Crystal & System & Method & Remark & Vacuum level shift relative to the unmodified surface, referenced to the electrostatic potential deep in the slab [eV] \\
\hline
hydroxylated monoclinic HfO2(-111), with 2.3 terminal OH and 2.3 bridging OH per nm², after adsorbing 1.5 HF per nm² & 1.31 nm² cell & RPBE//r²SCAN+rVV10 & - & -0.27 \\
Si(100)-(2×1) slab with one H per dimer atom, after 5.1 HCl molecules per nm² are adsorbed & cell area 1.18 nm² & RPBE//r²SCAN+rVV10 & a rebuilt layer, which a real surface needn't reach; r2SCAN+rVV10 missed its lab check on level shifts & 0.55 \\